DFT results

Formula; Symmetry; Functional; Formation energy referenced to the P63mc phases of ZnS and ZnSe [meV per atom]
Zn6SeS5; P31m; DFT-r2SCAN; 3.829